Simulation summary

ScZr3Al8 (P3m1) by DFT-r2SCAN => Sc-3d N(EF) per eV per Sc atom 0.82, Zr-4d N(EF) per eV per Zr atom 1.12, Al-3p N(EF) per eV per Al atom 0.088
CuCoMnTe3 (P21/m) by r²SCAN+rVV10 => Cu-3d N(EF) per eV per Cu atom 0.18, Co-3d N(EF) per eV per Co atom 0.42, Mn-3d N(EF) per eV per Mn atom 0.17, Te-5s N(EF) per eV per Te atom 0.004, Te-5p N(EF) per eV per Te atom 0.31